Calculated properties

## baddeleyite (ZrO₂), pair made of a niobium dopant on a zirconium site and interstitial hydrogen, charge -1, spin 1/2, about C1 symmetry, nucleus: H with 1 Nb at 1.77 Å and 1 Zr at 2.25 Å, part of the defect, 1.77 Å from the atom with the most spin
DD-PBE0 on HSE06 geometries results
¹H isotropic hyperfine coupling constant: -39.1 MHz
electron–nuclear dipolar coupling A_dip of ¹H (A∥ = A_iso + 2A_dip): 8.77 MHz
N↑ − N↓ in the atom's Voronoi cell: -0.004 electrons

## cubic Y₂O₃ (Ia3̄), pair made of an aluminum dopant on an yttrium site and interstitial hydrogen, charge 0, spin 1/2, on the Y site with 6 O at a mean 2.28 Å, about C1 symmetry, nucleus: H with 1 O at 1.90 Å and 4 Y at 2.27 to 2.70 Å, part of the defect and with the most spin
DD-PBE0 on HSE06 geometries results
remark: this charge is never the stable one
¹H isotropic hyperfine coupling constant: 968 MHz
electron–nuclear dipolar coupling A_dip of ¹H (A∥ = A_iso + 2A_dip): -2.03 MHz
N↑ − N↓ in the atom's Voronoi cell: 0.550 electrons